First-principles data

With r²SCAN+rVV10, we obtain for Si₇₂C₂₈ glass (mass density 2.424 g cm⁻³) (remark: a learned potential made the glass) an elastic modulus (E) of 154 GPa, a mean bond length ⟨d⟩ of 2.129 Å, a formation energy per atom of 0.257 eV per atom and a P of -4.9 GPa.
Calculations on C₆₅B₂₈N₇ glass (mass density 2.896 g cm⁻³) with r²SCAN+rVV10 (remark: a learned potential made the glass) yield an elastic modulus (E) of 500 GPa, a mean coordination number of 3.71, a mean bond length ⟨d⟩ of 1.550 Å, a formation energy per atom of 0.344 eV per atom and a P of 11 GPa.
Calculations on B₆₆C₂₉H₅ glass (mass density 2.496 g cm⁻³) with r²SCAN+rVV10 (remark: a learned potential made the glass) yield an elastic modulus (E) of 380 GPa, a mean coordination number of 4.96, a mean bond length ⟨d⟩ of 1.705 Å, a formation energy per atom of 0.293 eV per atom and a P of 1.4 GPa.
Calculations on C₃₅B₃₀N₂₄Si₁₁ glass (mass density 2.765 g cm⁻³) with r²SCAN+rVV10 (remark: a learned potential made the glass) yield an elastic modulus (E) of 312 GPa, a mean coordination number of 3.48, a mean bond length ⟨d⟩ of 1.595 Å, a formation energy per atom of -0.181 eV per atom and a P of 5.0 GPa.
With r²SCAN+rVV10, we obtain for amorphous N36H30B18Si16 at 2.708 g/cm³ (remark: a learned potential made the glass) an elastic modulus (E) of 246 GPa, a mean bond length ⟨d⟩ of 1.646 Å, a formation energy per atom of -0.636 eV per atom and a P of 10 GPa.
Calculations on Si₆₁C₂₇H₁₂ glass (mass density 2.394 g cm⁻³) with r²SCAN+rVV10 (remark: a learned potential made the glass) yield an elastic modulus (E) of 142 GPa, a mean bond length ⟨d⟩ of 2.096 Å, a formation energy per atom of 0.223 eV per atom and a P of -1.4 GPa.
With r²SCAN+rVV10, we obtain for amorphous Si64C30N6 at 2.448 g/cm³ (remark: a learned potential made the glass) an elastic modulus (E) of 161 GPa, a mean bond length ⟨d⟩ of 2.053 Å, a formation energy per atom of 0.153 eV per atom and a P of -6.4 GPa.
Calculations on B₅₂N₄₈ glass (mass density 2.474 g cm⁻³) with r²SCAN+rVV10 (remark: a learned potential made the glass) yield an elastic modulus (E) of 241 GPa, a mean coordination number of 3.13, a mean bond length ⟨d⟩ of 1.472 Å, a formation energy per atom of -0.884 eV per atom and a P of 4.5 GPa.
Calculations on N₄₀B₃₄Si₁₆C₁₀ glass (mass density 3.008 g cm⁻³) with r²SCAN+rVV10 (remark: a learned potential made the glass) yield an elastic modulus (E) of 349 GPa, a mean bond length ⟨d⟩ of 1.612 Å, a formation energy per atom of -0.702 eV per atom and a P of 6.5 GPa.
With r²SCAN+rVV10, we obtain for C₈₂B₁₀H₈ glass (mass density 2.268 g cm⁻³) (remark: a learned potential made the glass) an elastic modulus (E) of 287 GPa, a mean coordination number of 3.24, a mean bond length ⟨d⟩ of 1.477 Å, a formation energy per atom of 0.442 eV per atom and a P of 1.1 GPa.
Calculations on C₉₅H₅ glass (mass density 3.152 g cm⁻³) with r²SCAN+rVV10 (remark: a learned potential made the glass) yield an elastic modulus (E) of 761 GPa, a mean coordination number of 3.76, a mean bond length ⟨d⟩ of 1.521 Å, a formation energy per atom of 0.572 eV per atom and a P of 13 GPa.
Calculations on amorphous C at 3.219 g/cm³ with r²SCAN+rVV10 (remark: a learned potential made the glass) yield an elastic modulus (E) of 827 GPa, a mean coordination number of 3.80, a mean bond length ⟨d⟩ of 1.531 Å, a formation energy per atom of 0.580 eV per atom and a P of 7.0 GPa.
With r²SCAN+rVV10, we obtain for H₄₂B₂₅N₂₁C₁₂ glass (mass density 1.959 g cm⁻³) (remark: a learned potential made the glass) an elastic modulus (E) of 125 GPa, a mean coordination number of 3.45, a mean bond length ⟨d⟩ of 1.490 Å, a formation energy per atom of -0.424 eV per atom and a P of 11 GPa.
Calculations on Si₆₀H₃₀C₁₀ glass (mass density 1.992 g cm⁻³) with r²SCAN+rVV10 (remark: a learned potential made the glass) yield an elastic modulus (E) of 77.2 GPa, a mean coordination number of 3.97, a mean bond length ⟨d⟩ of 2.302 Å, a formation energy per atom of 0.153 eV per atom and a P of -0.15 GPa.
With r²SCAN+rVV10, we obtain for B₅₇N₃₈H₅ glass (mass density 3.420 g cm⁻³) (remark: a learned potential made the glass) an elastic modulus (E) of 721 GPa, a mean coordination number of 4.28, a mean bond length ⟨d⟩ of 1.571 Å, a formation energy per atom of -0.450 eV per atom and a P of 46 GPa.
With r²SCAN+rVV10, we obtain for H₄₅C₃₅Si₂₀ glass (mass density 2.298 g cm⁻³) (remark: a learned potential made the glass) an elastic modulus (E) of 170 GPa, a mean bond length ⟨d⟩ of 1.814 Å, a formation energy per atom of 0.0137 eV per atom and a P of 12 GPa.
Calculations on C₄₁B₃₀N₂₉ glass (mass density 2.464 g cm⁻³) with r²SCAN+rVV10 (remark: a learned potential made the glass) yield an elastic modulus (E) of 271 GPa, a mean coordination number of 3.11, a mean bond length ⟨d⟩ of 1.461 Å, a formation energy per atom of -0.188 eV per atom and a P of 4.4 GPa.
Calculations on C₆₅B₁₈N₁₇ glass (mass density 3.642 g cm⁻³) with r²SCAN+rVV10 (remark: a learned potential made the glass) yield an elastic modulus (E) of 925 GPa, a mean coordination number of 3.95, a mean bond length ⟨d⟩ of 1.510 Å, a formation energy per atom of 0.465 eV per atom and a P of 53 GPa.
Calculations on Si₃₆H₂₇C₂₂N₁₅ glass (mass density 2.578 g cm⁻³) with r²SCAN+rVV10 (remark: a learned potential made the glass) yield an elastic modulus (E) of 200 GPa, a mean bond length ⟨d⟩ of 1.838 Å, a formation energy per atom of -0.268 eV per atom and a P of 1.6 GPa.
Calculations on amorphous C75B25 at 3.347 g/cm³ with r²SCAN+rVV10 (remark: a learned potential made the glass) yield an elastic modulus (E) of 777 GPa, a mean coordination number of 4.24, a mean bond length ⟨d⟩ of 1.558 Å, a formation energy per atom of 0.591 eV per atom and a P of 42 GPa.
With r²SCAN+rVV10, we obtain for B₄₅N₄₀H₁₀C₅ glass (mass density 2.497 g cm⁻³) (remark: a learned potential made the glass) an elastic modulus (E) of 276 GPa, a mean coordination number of 3.35, a mean bond length ⟨d⟩ of 1.504 Å, a formation energy per atom of -0.711 eV per atom and a P of 2.4 GPa.
Calculations on C₉₅B₅ glass (mass density 2.987 g cm⁻³) with r²SCAN+rVV10 (remark: a learned potential made the glass) yield an elastic modulus (E) of 648 GPa, a mean coordination number of 3.65, a mean bond length ⟨d⟩ of 1.526 Å, a formation energy per atom of 0.566 eV per atom and a P of 7.8 GPa.
With r²SCAN+rVV10, we obtain for B₅₁C₂₉N₁₅Si₅ glass (mass density 2.797 g cm⁻³) (remark: a learned potential made the glass) an elastic modulus (E) of 363 GPa, a mean bond length ⟨d⟩ of 1.624 Å, a formation energy per atom of -0.0893 eV per atom and a P of 11 GPa.
Calculations on C₅₆B₃₀N₁₄ glass (mass density 2.801 g cm⁻³) with r²SCAN+rVV10 (remark: a learned potential made the glass) yield an elastic modulus (E) of 443 GPa, a mean coordination number of 3.58, a mean bond length ⟨d⟩ of 1.534 Å, a formation energy per atom of 0.185 eV per atom and a P of 8.7 GPa.